First-principles data

Calculations on Al7Pt (space group Fmmm, #69) with PBEsol yield a DOS within ~0.4 eV of EF of 0.327 states/eV per atom.